| Formula | System | Method | Remark | Result |
|---|---|---|---|---|
| the reaction MoBr4(g) + 12 SiHCl3(g) → MoSi2(s) + 4 SiBrCl3(g) + 6 SiCl4(g) + 6 H2(g) | - | optB88-vdW//rev-vdW-DF2 | this method missed its lab check, putting depositions too far uphill | ΔE_elec of reaction -2.63 eV; reaction free energy ΔG(T = 200 °C, p_i = 1 bar for each gas) -3.47 eV; reaction free energy ΔG(T = 300 °C, p_i = 1 bar for each gas) -3.60 eV; reaction free energy ΔG(T = 400 °C, p_i = 1 bar for each gas) -3.73 eV |
| added fluorine atom in amorphous W2C | single cell, highest saddle point on the lowest-barrier percolation path, W neighbors at 2.05, 2.05 and 2.06 Å | r²SCAN | a learned potential made the glass; no mode is imaginary here, as the unstable one also moves the host | F vib. freq. (lowest of 3, fixed host) 178 1/cm; frequency of the second-lowest of the three fluorine vibrational modes with the host held fixed 444 1/cm; ν_max of the three F modes (host fixed) 620 1/cm |